First-principles data

LAK with a full core hole on r2SCAN geometries gives an O atom (neighbours Ga at 1.90 Å (which has 4 O), Zn at 1.94 Å (4 O), Zn at 1.98 Å (3 O), Zn at 2.06 Å (4 O); 3.45 Å from the defect) at an O vacancy (charge 0; the missing O was bonded to 4 Zn; nearest metals Zn at 1.5 Å, Zn at 1.8 Å, Zn at 1.9 Å, Zn at 2.8 Å and Zn at 3.3 Å) in amorphous InGaZnO_x (In/Ga/Zn molar ratio 1/1/4) (broadened by 1 eV, energy scale aligned to the experimental peak of ZnO) (remark: not checked against measurements; a learned potential made the glass) a peak cross-section of the O K-edge absorption (the only peak) of 1.34 Mb.
RPBE//r2SCAN+rVV10 gives the reaction 1/2 F2(g) → F(surface) on F-covered RuAl(110) at a coverage of 4.0 F atoms/nm², starting from the clean surface (1.00 nm² slab cell) (remark: r2SCAN+rVV10 missed its lab check; a rebuilt layer, which a real surface needn't reach; r2SCAN+rVV10's magnetism here may be an artefact) a mean reaction energy (from zero up to this coverage) of -3.43 eV and a mean reaction energy (from 1.0 per nm² up to this coverage) of -3.54 eV.
RPBE on rescaled rev-vdW-DF2 geometries gives the Sc-terminated ScSi(010) slab with one Cu atom substituted for Sc in its uppermost atomic plane (axes c < a < b) (remark: the same calculation in rev-vdW-DF2 missed its lab check on pure metals; reference state: run without spin, though it may be magnetic) a segregation energy (from the like site 4.8 Å deep, negative if this site is favored) of -0.82 eV.
r²SCAN gives primitive tetragonal LuRh4B4 a lattice constant a of 5.289 Å and a lattice constant c of 7.370 Å. Experimentally, LuRh4B4 (P42/nmc) has a = 5.294, c = 7.359 Å (CeCo4B4 type).
r²SCAN gives F at the Σ3 (112)[1-10] symmetric tilt grain boundary in fcc Cu (one solute atom per 0.63 nm²) (remark: this method missed its lab check) a segregation energy from a substitutional site in bulk Cu (negative if bound) (most stable site) of -0.47 eV.
r²SCAN gives an O atom (bonded to 2 In, 1 Ga and 1 Zn; 3.54 Å from the defect) at an O vacancy holding one H (charge -1; as H on metal; the missing O was bonded to 1 In, 1 Ga and 1 Zn; nearest metals In at 1.8 Å, Zn at 1.9 Å, Ga at 2.1 Å, In at 2.7 Å and In at 3.5 Å) in amorphous InGaZnO4 (remark: not checked against measurements; a learned potential made the glass; it may ionize in a larger cell; metals trap two of the electrons, and in HSE06 such forms are almost never as stable as charge +1; without the cell's charged background, about 0.2 eV higher per unit of positive charge; with the core hole its sign may differ) an initial-state O 1s binding-energy shift (relative to its element's mean in the defect-free film) of 0.09 eV and an initial-state O 1s binding-energy shift (relative to the same atom without the defect) of -0.10 eV.
LDA predicts that PrScO3 crystallized in a perovskite lattice (monodomain Pnma crystal, T = 0 K, strain clamped at the stress-free state, pseudocubic axes with a ≤ b ≤ c) has a lowest principal static permittivity of 22.3, a middle principal static permittivity of 23.6 and a highest principal static permittivity of 25.8.
PBEsol (partly with r2SCAN force constants) + T-matrix and Boltzmann transport gives Sb on P's site in zinc-blende AlP (space group F-43m) (neutral, 1e20 defects/cm³) (remark: the same calculation in r2SCAN missed its lab check) a lattice thermal conductivity at 300 K (with only the defect's mass change) of 39.6 W/(m K) and a lattice thermal conductivity at 300 K (with only the defect's force-constant change) of 71.0 W/(m K).